With r²SCAN + spin-orbit coupling, we obtain for holes in BaNb2V2O11 (R-3m) a (PF/τ)_max (300 K) of 11 ×10¹⁰ W/(m K² s), a (PF/τ)_max (600 K) of 25 ×10¹⁰ W/(m K² s) and a (PF/τ)_max (900 K) of 33 ×10¹⁰ W/(m K² s).

With r2SCAN, we obtain for ZnBaSiO<sub>4</sub> (P6<sub>3</sub>) a volume of 14.9 Å³/atom.

With r²SCAN+rVV10 and r²SCAN, we obtain for CsC4O3SF9 (P21) an elastic constant C<sub>44</sub> of 6.3 GPa, an elastic constant C<sub>55</sub> of 3.4 GPa, an elastic constant C<sub>66</sub> of 11.5 GPa, an elastic constant C<sub>15</sub> of 0.9 GPa, an elastic constant C<sub>25</sub> of -0.3 GPa and an elastic constant C<sub>35</sub> of -1.7 GPa.

With r2SCAN, we obtain for β-Ti<sub>2</sub>Se (T = 300 K) a median phonon mean free path for heat conduction of 43 nm, a median speed of heat-carrying phonons of 3.2 km s⁻¹ and a median relaxation time of heat-carrying phonons of 13 ps.

Calculations on GeSe<sub>2</sub>O<sub>6</sub> (P2<sub>1</sub>/c) with r2SCAN yield a highest infrared-active longitudinal optical mode frequency of 850 cm-1.

With r²SCAN + spin-orbit coupling, we obtain for Cd<sub>2</sub>HgTe<sub>2</sub>Se (Cmc2<sub>1</sub>) (remark: The undoped crystal's own electrons and holes change the coefficient by 10 μV/K or more up to 10¹⁸ per cm³ at 600 K and up to 10¹⁹ at 900 K, and the second set's often at heavier doping and lower temperature too. Those values, of which some even have their sign reversed, hang on the gap, and on giving electrons and holes the same relaxation time. r2SCAN usually makes a gap too narrow. HSE06 gives these bands a gap of 0.78 eV) an a-axis Seebeck coefficient α<sub>a</sub> (undoped, T = 300 K) of -618 uV/K, an a-axis Seebeck coefficient α<sub>a</sub> (undoped, T = 600 K) of -306 uV/K, an a-axis Seebeck coefficient α<sub>a</sub> (undoped, T = 900 K) of -205 uV/K, a thermopower S (undoped, b direction, 300 K) of -568 uV/K, a thermopower S (undoped, b direction, 600 K) of -296 uV/K and a thermopower S (undoped, b direction, 900 K) of -201 uV/K.

Calculations on Fe<sub>2</sub>Ba<sub>3</sub>O<sub>6</sub> (I4/mmm) (T = 300 K) with r²SCAN+U yield a κ<sub>lat</sub> of 5.1 W/(m K), a lattice thermal conductivity κ<sub>l</sub> in the absence of isotopic disorder of 5.1 W/(m K), a κ<sub>lat</sub> (grain size 100 nm) of 3.5 W/(m K), a lattice thermal diffusivity (D<sub>lat</sub>) of 2.2 mm²/s, a C<sub>V</sub> per unit volume of 2.27 MJ/(m³ K) and a heat-capacity-weighted anharmonic linewidth (% of frequency) of 3.1.

Calculations on CoLaN<sub>3</sub> (P-1) with r2SCAN yield a smallest nitrogen–nitrogen separation d<sub>min</sub> of 1.18 angstrom, a minimum Co–N interatomic distance of 1.65 angstrom and a minimum La–N interatomic distance of 2.47 angstrom.

Calculations on Cu4TiTe4 (I-42m) with r2SCAN yield an average on-site IFC (Cu) of 69 N/m, an average on-site IFC (Ti) of 183 N/m and an average on-site IFC (Te) of 136 N/m.

With HSE06 + spin-orbit coupling, we obtain for p-type transport in WO<sub>5</sub>Te (Cc) a thermoelectric power (TEP) at 900 K with doping of 1e+18 per cubic centimetre of 744 uV/K, a thermoelectric power (TEP) at 900 K with doping of 1e+19 per cubic centimetre of 546 uV/K, a thermoelectric power (TEP) at 900 K with doping of 1e+20 per cubic centimetre of 349 uV/K and a thermoelectric power (TEP) at 900 K with doping of 1e+21 per cubic centimetre of 165 uV/K.

With r2SCAN, we obtain for TiPb<sub>3</sub>O<sub>5</sub> (P2<sub>1</sub>) (remark: signs depend on the cell's orientation) an electronic contribution to the electro-optic coefficient r43 of -0.67 pm/V, an electronic contribution to the electro-optic coefficient r32 of -0.70 pm/V, an electronic contribution to the electro-optic coefficient r22 of 1.06 pm/V, an electronic contribution to the electro-optic coefficient r41 of -0.15 pm/V, an electronic contribution to the electro-optic coefficient r63 of -0.14 pm/V and an electronic contribution to the electro-optic coefficient r12 of -0.43 pm/V.

Measurements on TiO (B1, Fm-3m) find a resistivity of 285 μΩ cm (298 K). With r2SCAN, we obtain for TiO (P-62m) an electron-phonon resistivity at 300 K of 25.0 μΩ·cm.